Simulation summary

* single Mo adatom at a type-A step edge (square microfacet) of Cu(111): RPBE (remark: the adatom is metastable, as it's lower once it enters or rearranges the surface) step attachment energy at the ascending step edge, relative to the terrace (negative if bound to the step) -0.715 eV
* Mo adatom at a close-packed step on Mo(110) with Ta at alternate step-edge sites: r²SCAN+rVV10 (remark: the slab's magnetism may be an artefact; the added element's arrangement is assumed) step attachment energy at the ascending step edge, relative to the terrace (negative if bound to the step) -0.752 eV
* single Ru adatom at an A step (with a square microfacet), with Ti in every third site of its edge, of Ru(0001): DFT (PBEsol) (remark: the adatom is metastable, as it's lower once it enters or rearranges the surface; the added element's arrangement is assumed) step attachment energy at the ascending step edge, relative to the terrace (negative if bound to the step) -1.259 eV
* one adsorbed copper atom at a step with a triangular microfacet (B type) on the (111) surface of rhodium: DFT (PBEsol) step attachment energy at the ascending step edge, relative to the terrace (negative if bound to the step) -0.721 eV
* isolated Ir adatom at an Ta-alloyed A-type step edge on Ir(111) (Ta in alternate edge sites): RPBE (remark: the added element's arrangement is assumed) step attachment energy at the ascending step edge, relative to the terrace (negative if bound to the step) -1.643 eV
* single Au adatom at a type-A step edge (square microfacet) of Co(0001): RPBE step attachment energy at the ascending step edge, relative to the terrace (negative if bound to the step) -0.443 eV
* isolated Al adatom at an Si-alloyed A-type step edge on Al(111) (Si in alternate edge sites): RPBE (remark: the adatom is metastable, as it's lower once it enters or rearranges the surface; the added element's arrangement is assumed) step attachment energy at the ascending step edge, relative to the terrace (negative if bound to the step) -0.511 eV
* single Cu adatom at a close-packed step of W(110): r²SCAN+rVV10 (remark: the slab's magnetism may be an artefact) step attachment energy at the ascending step edge, relative to the terrace (negative if bound to the step) -0.507 eV